First-principles data

Q: What does DFT-r2SCAN give for the O atom (of those within 4 Å) whose 1s level changes most at interstitial H (charge -1) in InGaZnO4 in the amorphous state (remark: such values missed their lab check; a learned potential made the glass; some sites aren't minima in HSE06; some sites include a lasting rearrangement of the glass; most sites probably have a lower form)?
A: The average absolute ¹⁷O quadrupole coupling constant C_Q for 66 sites is 3.62 MHz, the lowest absolute value of C_Q(¹⁷O) across 66 sites is 1.09 MHz, the largest absolute ¹⁷O quadrupole coupling constant C_Q among 66 sites is 6.10 MHz, the 1σ spread in the magnitude of C_Q(¹⁷O) across 66 sites is 1.35 MHz and the average magnitude of C_Q = e²qQ/h for ¹⁷O over the 4 sites with a bonding environment of 2 Ga and 1 Zn is 5.12 MHz.

Q: What does DD-r2SCAN + one-dimensional multiphonon theory with HSE06 coupling give for substitutional copper on the tin site (Cu_Sn) in tetragonal rutile stannic oxide (spin-polarized, total moment 2 μB at charge state -1 and 1 μB at charge state -2) (remark: depends on where the coupling is taken; such values missed their lab check badly, and real capture can be far faster)?
A: The direct non-radiative multiphonon capture cross-section for electrons at room temperature, defect initially in charge state -1 is 1.9e-20 cm².